Computed values

When Ag3NiF6 (P21/c) is calculated with r²SCAN+U, the mean spins with what they induce (Ni) is 2 μB.
We ran r²SCAN+rVV10 on GdOBr (P4/nmm, No. 129) and found that its mean spins with what they induce (Gd) is 7 μB.
When Tl2ReBr2Cl4 (I4/mmm, No. 139) is calculated with r²SCAN+rVV10, the mean spins with what they induce (Re) is 3 μB.
When CrSnVO6 (P42nm) is calculated with r²SCAN+U, the mean spins with what they induce (Cr) is 3 μB.
We ran DFT-r2SCAN on Mg14CoMnO16 (Pmmm, No. 47) and found that its mean spins with what they induce (Co) is 2.89 μB and its mean spins with what they induce (Mn) is 4.9 μB.
We ran r²SCAN+U on NaMn(CO3)(PO4) (P21, No. 4) and found that its mean spins with what they induce (Mn) is 3 μB.
When C15 Laves phase BaRh2 is calculated with DFT-r2SCAN, the mean spins with what they induce (Rh) is 0.26 μB.
We ran DFT-r2SCAN on Ni2IrGe (P4/mmm, No. 123) and found that its mean spins with what they induce (Ni) is 0.44 μB.
We ran r²SCAN+U+rVV10 on C6H20CuNiO16 (P-1) and found that its mean spins with what they induce (Cu) is 1 μB and its mean spins with what they induce (Ni) is 2 μB.
We ran DFT-r2SCAN on TiCrCo (Imma) and found that its mean spins with what they induce (Cr) is 1.04 μB and its mean spins with what they induce (Co) is 0.49 μB.
When VWAs4 (Cm, No. 8) is calculated with DFT-r2SCAN, the mean spins with what they induce (V) is 0.72 μB.
We ran r²SCAN+rVV10 on KReH2Cl8 (P-1, No. 2) and found that its mean spins with what they induce (Re) is 2 μB.
When La3MoO7 (Cmcm, No. 63) is calculated with r²SCAN+U, the mean spins with what they induce (Mo) is 1 μB.
We ran DFT-r2SCAN on CrCo2Zn (P4/mmm, No. 123) (remark: With all its spins parallel, the crystal lies 16 meV per spin above this order in r2SCAN, which is far less than in the model. So its spins don't follow the model, and none of these values can be relied on) and found that its mean spins with what they induce (Cr) is 1.85 μB and its mean spins with what they induce (Co) is 1.34 μB.
We ran r²SCAN+U on Y-211 (BaY2CuO5) and found that its mean spins with what they induce (Cu) is 1 μB.
When Na3Cd2IrO6 (C2/m, No. 12) is calculated with DFT-r2SCAN, the mean spins with what they induce (Ir) is 1.96 μB.